DFT results

r²SCAN predicts that an extra Ni atom in amorphous As2Se3 (charge +2, mean over cells' lowest sites) (remark: a learned potential made the glass; the guest binds to a flaw of the glass in some cells) has a q_Bader(Ni) of 0.53 e and a total spin magnetic moment of 1 μ_B.

r2SCAN on r2SCAN+rVV10 geometries predicts that a surface Ni atom (bonded to 5 Si, and to Cl and Nb of the adsorbate; 0.3 Å above the adsorbate-free surface's top heavy atom) beside reacted NbCl5 (split into Cl3Nb (on Ni and Si), Cl (on Si) and Cl (on Ni and Si)) on pristine NiSi(010) in the Pnma setting with b as the smallest lattice parameter (θ = 0.89 nm⁻²) (remark: the thin slab distorts; the surface is metastable, as it has a lower form; other products may be lower) has a Bader effective charge of nickel in the ground state of -0.21 e and a final-state Bader charge of Ni, including the core-hole charge of 0.12 e.

r²SCAN predicts that Ni_Ru in RuSi in #221 has a Ni Bader charge of -0.22 e, a magnetic moment on the Ni atom of 0.47 μ_B, an Ω_rel of -1.5 Å³, a nearest Ni–Si separation of 2.50 Å and a nearest Ni–Ru separation of 2.89 Å.